CHF3 on Cl-terminated Si(111), all top-layer Si dangling bonds capped by Cl, molecular adsorption, coverage 0.87 nm⁻²; r2SCAN+rVV10; deformation energy of the surface: 0.00 eV; deformation energy of the adsorbate: 0.00 eV; interaction energy of the deformed adsorbate and surface: -0.17 eV; nonlocal dispersion term of the adsorption energy: -0.11 eV; zero-point energy change on adsorption: 0.01 eV; highest harmonic wavenumber of the adsorbate: 3110 cm-1